Computed values

formula  symmetry  observed  theory  remark  formation enthalpy [eV/atom]
TiSnS4  Imma  -  PET-OMat-S (machine-learned potential)  -  -0.77
Sn4S5Se3  R3m  -  SCAN  doubtful: it includes the strain energy of another functional's geometry  -0.41
KNa2Cl3  Immm  -  PET-OMat-S (machine-learned potential)  -  -1.98
Al₃O₆Sc  Cm, no. 8  -  r²SCAN  -  -3.37
H₄Li₄Rh  I4/m, no. 87  -  PBE+rVV10L  doubtful: it includes the strain energy of another functional's geometry  -0.41
hexagonal cadmium telluride  P6₃mc, no. 186  CdTe (F-43m): formation enthalpy = -92.5 kJ/mol, or -0.479 eV/atom (single crystal, 298 K)  GGA-PBEsol  -  -0.38
KMgZn3AsO3  Amm2  -  SevenNet-0 (machine-learned potential)  -  -1.15
Be₉GaMg₂  P-62m, no. 189  -  GGA-PBE  doubtful: it includes the strain energy of another functional's geometry  0.36